Computed values

With RPBE, we obtain for the (100) surface of CaNiGe3 [I4mm] an E_ads(C) from RPBE of 3.338 eV, a *CH3 adsorption energy ΔE from RPBE of 0.91 eV and a RPBE adsorption energy of C relative to that of CH3 of 2.43 eV.
With RPBE, we obtain for AlSb (110) an E_ads(C) from RPBE of 3.82 eV.
With RPBE, we obtain for SiTeY2 (10-14) [R-3m, No. 166] an E_ads(C) from RPBE of 2.46 eV.
Calculations on the (10-10) surface of SrIn2As2 [P63/mmc] with RPBE (remark: relaxed again to a volume 8% larger than its try's) yield an E_ads(C) from RPBE of 4.70 eV.